{"formula": "tetragonal Zr4RhGa intermetallic", "sg": "I422, tetragonal", "case": "neutral antisite Rh on the Zr sublattice (RhZr), 24-site supercell, all Δμ = 0 relative to the elemental phases", "xc": "BLYP", "remark": "doubtful: it includes the strain energy of another functional's geometry", "E_f [eV]": -0.6}
{"formula": "cubic Sr3LaFe4O12 (strontium lanthanum iron oxide)", "sg": "Im-3m, cubic", "case": "neutral interstitial C atom (C_i), 40-site supercell, all Δμ = 0 relative to the elemental phases", "xc": "DFT (PBEsol)", "remark": "doubtful", "E_f [eV]": 3.3}
{"formula": "Cs2HgClBr3", "sg": "Immm", "case": "neutral Hg interstitial, 35-atom cell, from the pure elements", "xc": "DFT-LDA", "E_f [eV]": 0.7}
{"formula": "tetragonal TiCoPtAl intermetallic", "sg": "I-4m2, tetragonal", "case": "neutral antisite Ti on the Al sublattice (TiAl), 32-site supercell, all Δμ = 0 relative to the elemental phases", "xc": "PET-OMat-S (machine-learned potential)", "E_f [eV]": 1.0}
{"formula": "rhombohedral Hg2NiTeO6", "sg": "R-3, rhombohedral", "case": "neutral antisite Te on the Hg sublattice (TeHg), 40-site supercell, all Δμ = 0 relative to the elemental phases", "xc": "r2SCAN+rVV10", "remark": "not the ground state; doubtful: it includes the strain energy of another functional's geometry", "E_f [eV]": 0.5}
{"formula": "monoclinic Ca2ZrSnN4 (calcium zirconium tin nitride)", "sg": "P2/m, monoclinic", "case": "neutral Ca vacancy (VCa) (site 1 of 2), 32-site supercell, all Δμ = 0 relative to the elemental phases", "xc": "r2SCAN meta-GGA", "E_f [eV]": 6.1}
{"formula": "LaLuSc2Se6", "sg": "P3m1", "case": "neutral La-on-Sc antisite (site 1 of 2), 30-atom cell, from the pure elements", "xc": "DFT (PBEsol)", "E_f [eV]": -0.9}
{"formula": "monoclinic K3AlO3 (potassium aluminum oxide)", "sg": "C2/m, monoclinic", "case": "neutral O vacancy (VO) (3-fold site), 28-site supercell, all Δμ = 0 relative to the elemental phases", "xc": "PBEsol+D3", "remark": "doubtful: it includes the strain energy of another functional's geometry", "E_f [eV]": 6.2}